First-principles data

RPBE predicts that one adsorbed Hf atom on an Ru(10-10) substrate (remark: the same calculation in r2SCAN+rVV10 missed its lab check on barriers; the program warned about an electronic state; the slab's magnetism may be an artefact) has a hopping diffusion barrier in the easiest direction of 0.073 eV and a hopping diffusion barrier in the second easiest direction of 1.154 eV. RPBE predicts that an adsorbed Au monomer on compressively strained Ir(111) (3%, biaxial) (remark: not checked against measurements) has a hopping diffusion barrier in the easiest direction of 0.117 eV. rev-vdW-DF2 predicts that a single Mn adatom on bare RuAl(110) (remark: the same calculation in r2SCAN+rVV10 missed its lab check on barriers) has a hopping diffusion barrier in the easiest direction of 0.700 eV. RPBE gives a single F adatom on V(110) (remark: the same calculation in r2SCAN+rVV10 missed its lab check on barriers; the program warned about an electronic state; the slab's magnetism may be an artefact) a hopping diffusion barrier in the easiest direction of 0.139 eV. PBEsol predicts that one adsorbed N atom on an Mo(211) substrate (remark: the same calculation in r2SCAN+rVV10 missed its lab check on barriers) has a hopping diffusion barrier in the easiest direction of 0.659 eV and a hopping diffusion barrier in the second easiest direction of 1.106 eV. r2SCAN+rVV10 gives a single F adatom on bare WC(0001), ending in W (remark: this method missed its lab check on barriers) a hopping diffusion barrier in the easiest direction of 0.631 eV. rev-vdW-DF2 gives a single Ge adatom on bare β-Mo2N(001) (remark: the same calculation in r2SCAN+rVV10 missed its lab check on barriers) a hopping diffusion barrier in the easiest direction of 1.242 eV.